DFT results

Task: estimate the transition-state theory on PBEsol result for a gold adatom on titanium (0001) (remark: the same calculation in r2SCAN+rVV10 missed its lab check on barriers; the program warned about an electronic state; only a scale, as the barrier is under 3 kT).
Answer: per-path rate constant for hopping in the lowest-barrier direction at 250 °C 1.4e+11 s⁻¹ and per-path rate constant for hopping in the lowest-barrier direction at 400 °C 2.4e+11 s⁻¹

Task: estimate the optB88-vdW//rev-vdW-DF2 result for MoHCp2 adsorbed on Mo(110) (remark: the same calculation in rev-vdW-DF2 missed its lab check).
Answer: E_form (ref. Mo(s), CH4(g), H2(g)) 7.85 eV

Q: What does LAK on r2SCAN geometries give for an O atom (bonded to 2 Ga and 1 Zn; 2.88 Å from the defect) at interstitial H (charge +1; as a hydroxyl; nearest metals Zn at 2.4 Å, Zn at 2.5 Å, Zn at 2.5 Å, Zn at 2.6 Å and Zn at 2.6 Å) in amorphous gallium-zinc oxide (1:5 Ga:Zn) (remark: such values missed their lab check; a learned potential made the glass)?
A: The ¹⁷O NMR quadrupolar coupling parameter C_Q is 5.43 MHz.

Task: estimate the r2SCAN+rVV10//rev-vdW-DF2 result for the reaction Al(N(CH3)2)2(Cp)* → Al(N(CH3)2)2* + (Cp)* on Al-terminated RuAl(100) (remark: this method puts whole depositions too far uphill).
Answer: energy of reaction with all species adsorbed separately 0.22 eV

Q: What does PBEsol on HSE06 geometries give for Ni on Si's site in diamond cubic Si [Fd-3m] (charge +1, spin 1/2, about C3v symmetry, nucleus: Si with 1 Ni at 2.28 Å and 3 Si at 2.36 Å, 2.28 Å from the atom with the most spin) (remark: sensitive to the k-mesh)?
A: The N↑ − N↓ in the atom's Voronoi cell is 0.168 electrons.

Task: estimate the r2SCAN ΔSCF on r2SCAN+rVV10 geometries result for a surface Ga atom (bonded to 4 O, and to O of the adsorbate; 2.4 Å below the adsorbate-free surface's top heavy atom) beside intact adsorbed HCOOH on amorphous InGaZnO4 with 6.9 OH per nm² (coverage 0.86 per nm²) (remark: its lab check passed, but had no case like this; one small patch, and a learned potential made the glass; the surface is metastable, as it has a lower form).
Answer: XPS chemical shift of Ga 2p3/2 from the substrate component 0.64 eV, Ga 2p3/2 core-level shift excluding final-state screening, relative to the same line of the substrate 0.40 eV and final-state term of ΔE_B(Ga 2p3/2) relative to the substrate peak 0.24 eV

Q: What does transition-state theory on RPBE with r2SCAN+rVV10's prefactor give for a lone Al adatom at a step of Cu(100) whose edge runs along a close-packed row (remark: the same calculation in r2SCAN+rVV10 missed its lab check on barriers)?
A: The hop frequency per pathway along the bottom of the step at 25 °C is 2.7e+07 s⁻¹, the hop frequency per pathway along the bottom of the step at 100 °C is 3.1e+08 s⁻¹, the hop frequency per pathway along the bottom of the step at 250 °C is 5.1e+09 s⁻¹ and the hop frequency per pathway along the bottom of the step at 400 °C is 2.4e+10 s⁻¹.

Task: estimate the HISS result for a vacant O site with H and F introduced, near the interface of amorphous Al2O3 on amorphous InGaZnO4 (a-InGaZnO4 side of interface 2, d = 0.7 Å) (remark: one site in one model; shallow levels aren't counted).
Answer: stable charge state across the a-InGaZnO4 band gap 2 e